DFT results

In2AlN3 (Imm2); PBE; volume 14.2 Å3/atom